Task: estimate the SCAN result for LaYIn2O6 (No. 123).
Answer: conduction-band effective mass 0.68 m_e